With r2SCAN, we obtain for a neutral Ag vacancy in RuAgO3 (#47) (periodic cell with 30 atoms) a density of states N(E) averaged over approximately EF ± 0.4 eV of 0.540 states/eV per atom.